First-principles data

compound  symmetry  system  theory  computed E_g (direct) [eV]
C₁₀H₆Se₂  P1̄  biaxial ε_∥ = +2%, (001) plane  HSEsol  3.220